Computed values

crystal, space group, system, method, remark, substitution energy [eV]
GeSi5N8, "I-4, tetragonal", "substitutional Al impurity at the Si site (site 1 of 2), site fraction 1/10", PBE+D3(BJ), doubtful: it includes the strain energy of another functional's geometry, 1.03
diamond cubic Si, Fd-3m, "P substituting for Si, 1 in 32", SCAN, doubtful: it includes the strain energy of another functional's geometry, 0.26
Zn3Al2S6, "R3, rhombohedral", "substitutional As impurity at the S site (site 3 of 4), site fraction 1/18", MACE-MPA-0 (machine-learned potential), -, 2.06
Ge2STe, "Cm, monoclinic", "substitutional In impurity at the Ge site (site 1 of 2), site fraction 1/18", AM05, doubtful: it includes the strain energy of another functional's geometry, -0.16
La4BiSb, "I4mm, tetragonal", "substitutional As impurity at the Sb site, site fraction 1/5", r2SCAN meta-GGA, -, -0.15
Sb4Se3Te3, -, "substitutional Cl impurity at the Te site (site 3 of 3) in a sheet, site fraction 1/6", PET-OMat-S (machine-learned potential), -, -0.59
RhIrO4, Cmmm, "V substituting for Rh, 1 in 4", DFT (PBE), doubtful: it includes the strain energy of another functional's geometry, -4.60
CoPtSi2, "Pmc21, orthorhombic", "substitutional Mn impurity at the Co site, site fraction 1/8", PET-OMat-S (machine-learned potential), -, 0.50
alpha-cristobalite GeO2, "P41212, tetragonal", "substitutional Si impurity at the Ge site, site fraction 1/8", DFT (PBEsol), -, -3.54
Ti2Pt2GeSi, R3m, "B substituting for Si, 1 in 4", DFT (PBE), doubtful: it includes the strain energy of another functional's geometry, 3.04
YScIn2N4, R-3m, "Mg substituting for Sc, 1 in 4", DFT (PBEsol), -, 3.49
TiSn3S7Se, "Cm, monoclinic", "substitutional Al impurity at the Sn site (next to 6 S), site fraction 1/6", DFT-LDA, doubtful: it includes the strain energy of another functional's geometry, -1.03
RhCuAl4, "I422, tetragonal", "substitutional Zn impurity at the Al site, site fraction 1/16", DFT (PBEsol), doubtful: it includes the strain energy of another functional's geometry, 0.51
GaAlO3, -, "substitutional Zn impurity at the Ga site in a sheet, site fraction 1/7", DFT (PBEsol), -, 1.81
ZrSnS4, "P-3m1, trigonal", "substitutional Cl impurity at the S site (site 2 of 4), site fraction 1/24", SevenNet-l3i5+D3(BJ) (machine-learned potential), -, -0.62
TiAlO3, "R-3, rhombohedral", "substitutional Zr impurity at the Ti site, site fraction 1/8", SevenNet-0 (machine-learned potential), -, 0.05